At the PBE0-D3(BJ)//ωB97X-D3(BJ) level, the Pt(CH3)Cl(CO)2···Al(CH3)2Cl product complex formed by gas-phase ligand exchange between PtCl2(CO)2 and Al(CH3)3 (2S+1 = 1) (remark: not checked against measurements) shows a 298 K enthalpy referenced to the isolated reactants of -179.6 kJ/mol.
According to DD-PBE0 on HSE06 geometries, As replacing Si (AsSi) in low quartz (SiO2) (charge 0, spin 1/2, about C2 symmetry, nucleus: O with 2 Si at 1.61 to 1.62 Å, 4.17 Å from the atom with the most spin, mean of 2 alike) (remark: this charge is never the stable one) has a ¹⁷O A_iso of -3.58 MHz, an anisotropic part b of the ¹⁷O hyperfine interaction (A∥ = a_iso + 2b) of -2.40 MHz, a ¹⁷O quadrupolar coupling constant CQ of -5.08 MHz and a spin-up minus spin-down electron count in the atom's Voronoi cell of 0.012 electrons.
According to ωB97X-D3(BJ), the gas-phase ligand exchange MoO2F2 + Al(CH3)3 → MoO2(CH3)F + Al(CH3)2F has a r_Mo–C (new bond in product 1) of 2.09 angstrom, a MBO of the newly formed Mo–C bond in product 1 of 1.06, a Hirshfeld charge q(Mo) in the first product of 0.99 e, an Al-F bond length in the second product (bond formed by the reaction) of 1.67 angstrom, a Mayer bond order of the new Al-F bond in the second product of 1.06 and a q_Hirshfeld(Al) in product 2 of 0.65 e.
According to detailed balance with unit sticking on rev-vdW-DF2, the surface ring cyclo[C(CH3)(SiI3)CHCHCHCH] on Si-terminated PtSi(011) (in the setting with b < a < c) (remark: this method missed its lab check on binding energies) has a base-10 logarithm of the desorption rate constant in s⁻¹ at 200 °C of 0.5, a base-10 logarithm of the desorption rate constant in s⁻¹ at 300 °C of 3.9 and a base-10 logarithm of the desorption rate constant in s⁻¹ at 400 °C of 6.2.
At the scalar-relativistic LDA level, the isolated neutral Mn–Sr diatomic system (state: lowest found, energy reference: free atoms) (remark: not checked against measurements) shows a V(r = 2 Å) of 0.492 eV, a V(r = 2.2 Å) of 0.075 eV, a V(r = 2.4 Å) of -0.011 eV, a V(r = 2.6 Å) of -0.182 eV, a V(r = 2.8 Å) of -0.350 eV and a V(r = 3 Å) of -0.366 eV.
At the DFT-r2SCAN level, fcc Cu symmetric tilt Σ5 (310)/[001] GB with Ta solute (one impurity atom per 0.81 nm²) (remark: only its sign was checked against measurements) shows a Δ(2γ_int) per solute atom in the Rice-Wang model, solute in the as-cleaved position (negative = embrittling) of 1.85 eV and a segregation-induced change in ideal work of fracture per unit area, solute staying at its as-cleaved site of 0.37 J m-2.
At the r2SCAN+rVV10 level, a C atom (bonded to H, N and C; one of 2 alike) of gaseous pyrrole (isolated gas-phase molecule) shows a d(C–H) of 1.08 angstrom, a d(C–N) of 1.37 angstrom and a C–C bond length of 1.37 angstrom.
According to r2SCAN+rVV10, the reaction GeH4(g) → GeH3* + H* (dissociative adsorption) at two neighbouring top atoms (bare Si and bare Si) on otherwise H-covered Si(111) (1.15 nm² cell) (remark: not checked against measurements) has an E_ads of the unreacted molecule (negative = bound) of -0.16 eV and a reaction energy ΔE, separated reactants → product of -2.63 eV.
According to ωB97M-V/SMD//B3LYP-D4, the aqueous cleavage of the Zn-O bond of Zn(OH)(H2O)2-OSn(OH)3 (a cluster model of an oxide of In, Ga, Zn or Sn, such as IGZO or ITO) by oxalic acid (3 added explicit waters, c(etchant) = 1 mol/L, via initial addition of the new group to the metal) (remark: this method missed its lab check; the change with temperature is unreliable; the vibrations don't confirm a saddle; the metal has fewer neighbors than in many solids, so may react far more easily than its film; the metal may hold too few waters; ωB97M-V's barriers on metals are below measured ones; forms with a further bridge, which can be much lower, were left out) has a Gibbs free energy of activation ΔG‡ at 80 °C for the greatest climb from the reactants or any previously reached minimum of 51.0 kJ/mol and a log10 of the reaction rate per bond in 1/s from the Eyring equation at 80 °C with 1 M etchant of 5.3.
At the DFT-r2SCAN level, C inserted interstitially at a Σ3 symmetric tilt grain boundary in BCC W (boundary plane (111), tilt axis [1-10]) (GB coverage: 1 C/(0.17 nm²), loading: tension along the GB normal, T: 0 K, lateral lattice: fixed, bicrystal: 30 sites, min. width: 4.5 Å, GB spacing: 14 Å, strain reference: clean bicrystal length) (remark: a rearranged structure's, as it gave way in part first, so it may depend much on the loading steps) shows a distance between the C-W neighbours that the load stretches most (at the highest stress) of 3.88 Å, a radius of the largest void, to the nearest nucleus (at the highest stress) of 2.4 Å and a largest lateral slip between neighbouring atoms (at the highest stress) of 1.4 Å.
According to DLPNO-CCSD(T)/CBS//B3LYP-D4 plus ωB97M-V/SMD solvation, acid hydrolysis of the Si–O bond in the low-k organosilicate cluster model Si(CH3)3-OSiH3 by aqueous H3O⁺ (with 3 extra explicit water molecules and 1 M etchant, via an associative route other than the lowest route identified) (remark: this method missed its lab check; probably too high, as the hydronium must stay beside the bond) has a Gibbs free energy of activation ΔG‡ at 25 °C for the greatest climb from the reactants or any previously reached minimum of 105.9 kJ/mol.
At the r2SCAN ΔSCF on r2SCAN+rVV10 geometries level, a C atom (in CH3; bonded to 3 H, and to Ru of the surface) of reacted HfCp2Me2 (split into C11H13Hf (on O) and CH3 (on Ru)) on Ru(0001)-(2×2) with 0.25 ML of O in hcp sites (surface concentration Γ = 0.99 nm⁻²) (remark: its lab check passed, but had no case like this; other products may be lower) shows a C 1s BE (vs. EF, one-point calibration to experiment) of 282.59 eV.
According to transition-state theory on optB88-vdW//r2SCAN+rVV10, the reaction C4H12NSi* + H2O → C4H13NOSi + H* at a full inhibitor layer of bis(dimethylamino)dimethylsilane (bound by SiMe2(NMe2)2 + H* → SiC4H12N* + C2H7N; 2.0 per nm²) on β-Si3N4(0001) with 6.0 OH and 6.0 NH per nm² (1.50 nm² cell, gas at 10 Pa) (remark: r2SCAN+rVV10 missed its lab check on layers' densities and losses; the slab has a lower form) has a base-10 logarithm of the per-site net rate in s⁻¹ at 150 °C, assuming no competing reactions of -13.5, a base-10 logarithm of the per-site net rate in s⁻¹ at 250 °C, assuming no competing reactions of -11.1, a base-10 logarithm of the per-site net rate in s⁻¹ at 350 °C, assuming no competing reactions of -9.4 and a base-10 logarithm of the per-site net rate in s⁻¹ at 450 °C, assuming no competing reactions of -8.2.
According to BEEF-vdW on rescaled rev-vdW-DF2 geometries, one carbon atom incorporated on the tungsten sublattice of tetragonal WSi2 at 5.1 Å below the silicon-terminated (112) face (C displaced from the lattice site after relaxation) (remark: the same calculation in rev-vdW-DF2 missed its lab check on pure metals; metastable, as a structure with a displaced host atom lies lower) has a ΔEf(C_W) vs. CH4(g) − 2 H2(g) and solid W of 6.53 eV.
At the ωB97X-D3(BJ) level, the gas-phase insertion pathway from GeH4 + SiCl2 to GeH3SiHCl2 shows a q_Hirshfeld(Ge) in the product of 0.18 e and a q_Hirshfeld(Si) in the product of 0.26 e.
According to CCSD(T)//PBE0-D3(BJ), the gas-phase reaction [AlH2(OEt)]2 → 2 AlH2(OEt) (remark: not checked against measurements) has a dissociation enthalpy ΔH at 298 K of 251.3 kJ/mol.
According to DFT-r2SCAN, interstitial H near the interface of SiO2 on the polar faces of 4H-SiC (2.0 Å into the amorphous SiO2 from interface 2, the C face, (000-1), of 4H-SiC against SiO2, bonded to 1 O at charge +1, bonded to 1 C at charge -1) (remark: one site in one model; its depth differs with its charge; the same calculation in HSE06 missed its lab check) has a Fermi level above the 4H-SiC VBM at which charge states +1 and -1 have equal formation energy of 0.88 eV.
According to CCSD(T)//PBE0-D3(BJ), the gas-phase reaction Ag(NEtMe) → AgH + MeN=CHMe (remark: not checked against measurements) has a ΔH(298 K) of reaction of 26.7 kJ/mol.
According to DFT-r2SCAN, a Ga atom (bonded to 4 O; 2.45 Å from the defect) at interstitial H (charge -1; as a hydroxyl; nearest metals Ga at 2.5 Å, Zn at 2.8 Å, In at 2.9 Å, Ga at 3.0 Å and Zn at 3.3 Å) in In-Ga-Zn oxide (amorphous, 1:1:2 metal atomic ratio) (remark: such values missed their lab check; a learned potential made the glass; metals trap two of the electrons, and in HSE06 such forms are almost never as stable as charge +1; includes a lasting rearrangement of the glass) has a quadrupole interaction constant C_Q of the ⁷¹Ga nucleus of -16.1 MHz and an electric field gradient asymmetry parameter of 0.35.
According to optB88-vdW//rev-vdW-DF2, CH3NN on Pt(111) (remark: the same calculation in rev-vdW-DF2 missed its lab check) has a formation energy relative to CH4(g), NH3(g) and H2(g) of 2.23 eV.
At the RPBE on rescaled rev-vdW-DF2 geometries level, one nitrogen atom incorporated on the nickel sublattice of NiSi at 1.6 Å below the Ni/Si-terminated (010) face (axis convention b < a < c, N relaxes away from the substitutional site) (remark: the same calculation in rev-vdW-DF2 missed its lab check on pure metals) shows an E_sub (N from NH3(g) − 3/2 H2(g), Ni to FM bulk Ni) of 1.45 eV and a segregation energy ΔE_seg referenced to a like site 5.0 Å beneath the surface (negative values favour this site) of -1.78 eV.
At the ωB97M-V//ωB97X-D3(BJ) level, the gas-phase dissociation Mg(allyl) → Mg + allyl (remark: not checked against measurements) shows a bond cleavage energy at 0 K of 0.38 eV.
According to PBEsol on r2SCAN geometries, Al interstitial in a-SiOCN with 11% H (in charge state 0, mean value across supercells) (remark: not checked against measurements; the glass is a bond-switching model; a lower path may be missing) has a ΔE‡ for 10 Å migration from the lowest-energy site of 2.76 eV.
According to LDA on r2SCAN+rVV10 geometries, a free-standing (100) film of 6 cation layers cut from antipolar orthorhombic (Pbca) HfO2 (indexed on a 10.0 × 5.2 × 5.0 Å cell, with 4 H2O taken up on each face per 26 Å² cell) (remark: not checked against measurements) has an E_rel w.r.t. monoclinic P21/c bulk and H2O(g) at 0 K of -466.9 meV per cation and an energy of the parent bulk crystal relative to the bulk monoclinic (P21/c) phase of 28.9 meV per cation.
At the DFT-HSE06 level, an adatom of O on free-standing monolayer WS2 (2H) under 2% biaxial tension (remark: not checked against measurements) shows a binding energy of the free neutral atom to the sheet (positive if bound) of 2.95 eV.
At the transition-state theory on rev-vdW-DF2//r2SCAN+rVV10 (no better than guessing on published processes) level, the initial uptake of pentakis(dimethylamido)tantalum after the inhibitor acetylacetone (enol) (100 Pa; a full layer wherever it stays) on uncovered Cu(111) compared with a SiOCH surrogate, methylated amorphous SiO2 carrying 2.8 Si-bound CH3 and 1.4 OH per nm² (gas-phase precursor at a pressure of 10 Pa) (remark: this method missed its lab check on sticking probabilities; first steps on ideal surfaces, not a film's selectivity; one patch of a glass that a learned potential made; the slab may have a lower form; this approach missed its lab check on selectivity; uptake on Cu(111) may be too high) shows a log10[uptake rate on Cu(111) / uptake rate on SiOCH] at 150 °C of -0.9, a log10[uptake rate on Cu(111) / uptake rate on SiOCH] at 250 °C of -1.8 and a log10[uptake rate on Cu(111) / uptake rate on SiOCH] at 350 °C of -2.2.
At the DFT-r2SCAN level, F-doped In2O3 (Ia-3, 4.17% of O sites substituted, 1.9×10²¹ cm⁻³) (neutral dopants arranged periodically, fixed undoped r2SCAN cell, without spin-orbit interaction) (remark: the same calculation in HSE06 missed its lab check) shows a computed dopant-induced band-gap change ΔEg between host-derived band edges of -0.086 eV.
According to rev-vdW-DF2, an ordered monolayer of the thiol C4H10S (R-SH → RS* + H*, R = butyl, H* on a surface anion) on bare rutile TiO2(110) (coverage 3.49 molecules nm⁻², 2 per surface cell) (remark: this kind of calculation missed its lab check; sensitive to the slab's thickness; such tilts were far too large; protons moved, so the layer isn't quite the equation's product) has an average angle between the molecular tails and the surface normal of 54 deg.
According to TASK, W on In's site near the interface of amorphous Al2O3 on bixbyite In2O3(001) (6.6 Å into the bixbyite In2O3 from interface 1) (remark: one site in one model; shallow levels aren't counted) has a charge state of lowest formation energy with EF at the VBM of In2O3 in the bixbyite structure of 3 e and a lowest-energy charge state when the Fermi level lies at the conduction band edge of bixbyite In2O3 of 2 e.
At the RPBE on rescaled r2SCAN geometries level, a freestanding 3.07-nm-thick (111)-oriented thin film of ScAl3 [Pm-3m] (13-layer slab at 300 K, current in the [10-1] direction) (remark: not checked against measurements) shows a width-normalized ballistic conductance of 15.1 G₀/nm, a ballistic conductance normalised to cross-sectional area of 0.376 ×10¹⁵ S/m², a (G_bal/A)/(G_bal/A)_bulk of 0.670 and a (σ/τ)/(σ/τ)_bulk at equal constant τ of 0.471.
According to HISS, amorphous indium gallium zinc oxide (In:Ga:Zn = 1:3:2 in atomic ratio) with interstitial fluorine (site where it relaxes to a fluoride ion in charge state -1, d(F–Zn) = 2.07, 2.24 Å, d(F–Ga) = 2.09 Å, EF = E_CBM, μ_F = ½E(F2)) (remark: a learned potential made the glass; not checked against measurements; one site in one model) has a defect formation energy E^f[X^q] for q = -1 of -4.24 eV.
According to rev-vdW-DF2, C adatom on a freestanding 2H-MoTe2 monolayer (remark: the same atoms are lower as another defect; such values missed their lab check) has an ε(0/2-) − Ev of 1.53 eV, an Ec − ε(0/2-) of -0.42 eV and a (0/-2) transition level referenced to vacuum of -3.55 eV.